subsurface interstitial S under the Si-terminated MnP-type RhSi(011) surface, b < a < c setting, S coverage 1.3 nm⁻², lowest-energy site 2.15–4.3 Å deep
functional: rev-vdW-DF2
remark: a whole plane shifted sideways, so it may depend on the slab's size
vibrational wavenumber of S in the frozen host (lowest of its three modes): 342 1/cm
wavenumber ν̃ of the second highest of three localised sulfur vibrations in a static lattice: 406 1/cm
highest of the three S normal-mode frequencies in a rigid host: 424 1/cm